| Crystal | System | Theory | Remark | Transition-state energy referenced to the reactants at infinite separation [eV] | Reaction barrier from the adsorbed state [eV] | TS energy on the inhibited surface relative to that on the uninhibited surface, each at its best site [eV] | Energy change of reaction from isolated reactants to adsorbed products [eV] |
|---|---|---|---|---|---|---|---|
| methylated a-SiO2 (SiOCH model) with 2.8 Si-CH3 and 1.4 OH per nm² | reaction C-H* + RuO4 → C-(RuO4·H)* at a full inhibitor layer of butyltrihydroxysilane (bound by Si(nBu)(OH)3 → SiC4H11O3* + H*; 2.8 per nm²), less one molecule per cell,, simulation cell cross-section 1.45 nm² | rev-vdW-DF2//r²SCAN+rVV10 | not checked against measurements; one patch of a glass that a learned potential made; the slab may have a lower form | 0.63 | 1.26 | -0.19 | -0.83 |